amorphous Ga-Zn-O with Ga:Zn = 2:1, O atom (bonded to 2 Ga at 1.78 to 1.79 Å), pristine structure from quench run 4; LAK on r2SCAN geometries (remark: such values missed their lab check; a learned potential made the glass); quadrupole coupling C_Q of ¹⁷O: 4.15 MHz
amorphous Ga-Zn-O with Ga:Zn = 5:1, O atom (bonded to 3 Ga; 3.20 Å from the defect) at an O vacancy (charge 0; the missing O was bonded to 1 Ga and 2 Zn; nearest metals Ga at 1.5 Å, Zn at 1.6 Å, Zn at 2.5 Å, Ga at 3.2 Å and Ga at 3.5 Å); r2SCAN meta-GGA (remark: such values missed their lab check; a learned potential made the glass); quadrupole coupling C_Q of ¹⁷O: 6.45 MHz; field-gradient asymmetry η: 0.03